Q: What does PBEsol ΔSCF on r2SCAN+rVV10 geometries give for a surface Ru atom (bonded to H, 6 Al and 4 Ru, and to C and Hf of the adsorbate; 0.2 Å above the adsorbate-free surface's top heavy atom) beside reacted HfCp(NMe2)3 (split into C11H22HfN3 (on Al and Ru) and H (on Ru)) on bare RuAl(110) (coverage 1.00 per nm²) (remark: its lab check passed, but had no case like this; other products may be lower)?
A: The Ru 3d5/2 relative binding energy (substrate line set to zero) is 0.65 eV.